With PET-OMat-S (machine-learned potential), we obtain for SrMg₃Si₂ (space group Pn3̄m, #224) a transverse speed of sound in a polycrystal of 2.836 km/s and an elastic Debye temperature of 319.6 K. Calculations on Cd6TeSe5 (space group Cm) with DFT-PBEsol yield a transverse speed of sound in a polycrystal of 1.613 km/s and an elastic Debye temperature of 175.9 K. With DFT-r2SCAN, we obtain for AlBN₂ (space group Pmc2₁, #26) a transverse speed of sound in a polycrystal of 7.300 km/s and an elastic Debye temperature of 1201 K. Calculations on Zr₆AlGa₂N₃ (space group C2/m, #12) with SevenNet-0 (machine-learned potential) yield a transverse speed of sound in a polycrystal of 2.555 km/s and an elastic Debye temperature of 335.9 K. Calculations on MgHgZnS₃ (space group Cm, #8) with DFT-PBEsol yield a transverse speed of sound in a polycrystal of 2.089 km/s and an elastic Debye temperature of 248.9 K. With Stillinger-Weber (force field), we obtain for Zn₃HgS₂Se₂ (space group C2, #5) a transverse speed of sound in a polycrystal of 2.327 km/s and an elastic Debye temperature of 274.4 K. With DFT-PBEsol, we obtain for PbGe₃O₈ (space group P2/m, #10) a transverse speed of sound in a polycrystal of 3.650 km/s and an elastic Debye temperature of 552.8 K. Calculations on ZnInAlSeS₃ (space group P1, #1) with DFT-PBEsol yield a transverse speed of sound in a polycrystal of 2.404 km/s and an elastic Debye temperature of 280.4 K. With DFT-r2SCAN, we obtain for Au3TaSe2Te2 (space group Cmm2) a transverse speed of sound in a polycrystal of 1.419 km/s and an elastic Debye temperature of 152.2 K. With DFT-PBEsol, we obtain for Mn₃ZnS₂Te₂ (space group Pm, #6) a transverse speed of sound in a polycrystal of 1.718 km/s and an elastic Debye temperature of 201.6 K. Calculations on Nb4VCrMn6 (space group I4/mmm) with MACE-MPA-0 (machine-learned potential) yield a transverse speed of sound in a polycrystal of 2.809 km/s and an elastic Debye temperature of 394.3 K. With DFT-PBEsol, we obtain for MgZn₇S₄O₄ (space group Cm, #8) a transverse speed of sound in a polycrystal of 2.717 km/s and an elastic Debye temperature of 366.6 K.